Computed values

DFT (PBEsol) gives a substitutional O impurity at the P site (site 2 of 2) in Al2NP [P3m1, trigonal] (sublattice concentration 1/8) (remark: doubtful) a net spin moment of the cell of 0.179 μB and a largest spin moment on one atom of 0.008 μB.
DFT (r2SCAN) predicts that a neutral Al vacancy in AlB4N5 [Imm2, orthorhombic] (50 atoms per supercell) has a net spin moment of the cell of 1 μB and a largest spin moment on one atom of 0.280 μB.
DFT (LDA) predicts that a neutral K vacancy (13-fold site) in Na2K2SSe [P4mm, tetragonal] (24 atoms per supercell) has a net spin moment of the cell of 1 μB and a largest spin moment on one atom of 0.170 μB.
DFT (r2SCAN) predicts that a substitutional Ti impurity at the In site in Al4InP2As3 [I-4m2, tetragonal] (sublattice concentration 1/5) has a net spin moment of the cell of 1 μB and a largest spin moment on one atom of 0.867 μB.
PBEsol+SOC predicts that a neutral Pd vacancy in MnPd2O6 [P-31m] (27-atom cell) has a net spin moment of the cell of 5.003 μB, a largest spin moment on one atom of 2.000 μB and a largest orbital moment on one atom, in size of 0.020 μB.
HLE17 predicts that a substitutional Cu impurity at the Al site in rhombohedral AlBiO3 (sublattice concentration 1/8) has a net spin moment of the cell of 2.002 μB and a largest spin moment on one atom of 0.797 μB.
DFT (r2SCAN) predicts that a substitutional B impurity at the C site in FeHgC4N4S4 [I-4, tetragonal] (doped with 12.5% boron) has a net spin moment of the cell of 9 μB and a largest spin moment on one atom of 3.619 μB.
DFT (PBEsol) predicts that Ni substituting for Al in CaAlSiO4F [C2/c] (1 in 6) has a net spin moment of the cell of 1 μB and a largest spin moment on one atom of 0.849 μB.
DFT (LDA) predicts that Sn substituting for In (site 2 of 3) in In3GaSe4 [R3m] (1 in 12) (remark: doubtful: the moment doesn't fit the electron count, so bands are partly filled on this k-mesh) has a net spin moment of the cell of 0.543 μB and a largest spin moment on one atom of 0.066 μB.
DFT (r2SCAN) predicts that a substitutional Re impurity at the Ge site in Ag2GeS3 [Cmc21, orthorhombic] (doped with 16.7% rhenium) has a net spin moment of the cell of 1 μB and a largest spin moment on one atom of 0.503 μB.
AM05 predicts that neutral antisite As on the Al sublattice (site 1 of 3) in Al3Ga4AsSb6 [P1, triclinic] (42 atoms per supercell) has a net spin moment of the cell of 0.000 μB and a largest spin moment on one atom of 0.000 μB.
PBEsol+SOC predicts that a substitutional Fe impurity at the Co site in lanthanum cobalt nitride (LaCoN3) [C2/m, monoclinic] (doped with 25% iron) has a net spin moment of the cell of 0.999 μB, a largest spin moment on one atom of 0.959 μB and a largest orbital moment on one atom, in size of 0.065 μB.
DFT (r2SCAN) predicts that a substitutional Co impurity at the Hf site in t-HfO2 (doped with 12.5% cobalt) has a net spin moment of the cell of 5 μB and a largest spin moment on one atom of 3.185 μB.
mBJ predicts that a neutral H vacancy (site 2 of 2) in cesium platinum hydride (Cs2PtH4) [P42/mnm, tetragonal] (28 atoms per supercell) has a net spin moment of the cell of 1 μB and a largest spin moment on one atom of 0.285 μB.
DFT (LDA) gives a substitutional Pb impurity at the Cu site in orthorhombic ZnCu2SiS4 (sublattice concentration 1/8) (remark: doubtful) a net spin moment of the cell of 0.395 μB and a largest spin moment on one atom of 0.194 μB.
DFT (PBEsol) predicts that Pd substituting for Cu in CuGaTi2O6 [R3] (1 in 4) has a net spin moment of the cell of 1 μB and a largest spin moment on one atom of 0.678 μB.